Computed values

GaAl7N8 (space group Cm), interstitial B, an ordered alloy
functional: r²SCAN
shortest B–N bond length, q = +3: 1.49 Å
shortest B–N bond length, q = +2: 1.58 Å
shortest B–N bond length, q = +1: 1.66 Å
shortest B–N bond length, q = 0: 1.33 Å
shortest B–N bond length, q = -1: 1.39 Å